{"formula": "CdP2", "sg": "P2_1/c, no. 14", "xc": "r2SCAN meta-GGA", "shear modulus [GPa]": 28.3, "Young's modulus [GPa]": 73.2, "Poisson ratio": 0.30, "density [g/cm³]": 4.11, "hydrostatic bulk modulus [GPa]": 59.2, "universal anisotropy index": 0.65, "expt.": "CdP2 (α, Pna21): density = 4.19 g/cm³ (single crystal, directly measured density)"}
{"formula": "Ca2CuIn6Sn2", "sg": "P4/mmm, no. 123", "xc": "r2SCAN meta-GGA", "states at Fermi level with spin-orbit coupling [per eV per atom]": 0.47}
{"formula": "Pr(HCO2)3", "sg": "R3m, no. 160", "xc": "r2SCAN meta-GGA", "remark": "4f levels left out", "calculated band gap [eV]": 4.77}
{"formula": "HoFe2Si2", "sg": "I4/mmm", "xc": "r2SCAN meta-GGA", "electrons per atom (filled shells, Ho 5d)": 2.4, "band centre from the Fermi level (filled shells, Ho 5d) [eV]": -2.96, "electrons per atom (filled shells, Fe 3d)": 6.8, "band centre from the Fermi level (filled shells, Fe 3d) [eV]": -2.78, "electrons per atom (filled shells, Si 3p)": 3.2, "band centre from the Fermi level (filled shells, Si 3p) [eV]": -3.53}